{"formula": "(11-20)-oriented hexagonal Ta2V3Os surface", "sg": "P6_3/mmc", "xc": "r2SCAN", "electron work function [eV]": 4.01}
{"formula": "tetragonal cesium hydrogen sulfide (CsSH)", "sg": "I4/m", "xc": "r²SCAN+rVV10", "bulk elastic modulus [GPa]": 18}
{"formula": "Mg4NiRh", "sg": "I422", "xc": "r²SCAN+rVV10", "calculated density [g cm⁻³]": 4.11, "E_hull (compound itself excluded from the hull) [meV per atom]": 25, "atomization energy per atom [eV/atom]": 3.23, "total DOS at the Fermi energy [per eV per atom]": 0.38}
{"formula": "Ba8Zn7Pt(CO3)8F16", "sg": "Pm", "xc": "HSE06", "theoretical electronic band gap [eV]": 3.82}
{"formula": "Rb2CuTaSe4", "sg": "Fddd", "xc": "r²SCAN+rVV10", "heat of formation [eV/atom]": -1.11}
{"formula": "orthorhombic Ce3Mn4Pb4", "sg": "Immm", "xc": "r2SCAN", "calculated density [g cm⁻³]": 8.72, "E_hull (compound itself excluded from the hull) [meV per atom]": 90, "atomization energy per atom [eV/atom]": 3.60, "total DOS at the Fermi energy [per eV per atom]": 0.70}
{"formula": "TlCuHfS3", "sg": "Cmcm", "xc": "HSE06", "theoretical electronic band gap [eV]": 1.79}
{"formula": "rhombohedral aluminium arsenite (AlAsO3)", "sg": "R-3", "xc": "G₀W₀@r²SCAN (with r²SCAN's spin-orbit coupling added)", "smallest direct bandgap in single-shot GW (G₀W₀) with spin–orbit effects [eV]": 7.27, "theoretical G0W0+SOC direct–fundamental gap difference [eV]": 0.59}